{"formula": "elementary step CH₃CO* + * → CH₂CO* + H* on CoSi₂(111) with Si termination", "xc": "RPBE//rev-vdW-DF2", "remark": "not checked against measurements", "reaction energy for separately adsorbed reactants and products [eV]": 0.25}
{"formula": "bixbyite In2O3", "sg": "Ia-3", "case": "interstitial Mn, in the lowest form on its migration path", "xc": "DFT-r2SCAN", "remark": "depends on the cell's size; a rival form or path lies close; the supercell may bias an open shell's anisotropy; not checked against measurements", "lowest principal value of the elastic dipole tensor for q = +3, E_F = E_VBM (positive = expansive) [eV]": 7.4, "median eigenvalue of P_ij for q = +3 and E_F = E_v (positive = lattice expansion) [eV]": 13.9, "maximum principal elastic dipole, charge +3, E_F − E_VBM = 0 (positive for expansion) [eV]": 19.0}
{"formula": "C54 titanium disilicide", "case": "yttrium substituting for titanium (Y_Ti)", "xc": "DFT-r2SCAN", "remark": "not checked against measurements", "algebraically smallest eigenvalue of P_ij, the elastic dipole tensor (positive if the crystal expands) [eV]": 12.4, "intermediate eigenvalue of the elastic dipole tensor (positive for lattice expansion) [eV]": 14.9, "largest principal value of the elastic dipole tensor (positive for lattice expansion) [eV]": 18.8}
{"formula": "CsCl-type RuAl Σ3 (112)[11̄0] symmetric tilt boundary with Cu replacing Ru", "case": "number of solute atoms per unit GB area = 2.29 nm⁻²", "xc": "LAK + Landauer transport", "remark": "the same calculation in r2SCAN missed its lab check on pure metals' clean boundaries; may not be converged", "solute-induced increase in specific grain boundary resistance [fΩ m²]": 0.292, "RA [fΩ m²]": 0.989, "mean electron reflection probability [%]": 57.4, "G/A (Landauer) [×10¹⁵ S/m²]": 0.5809}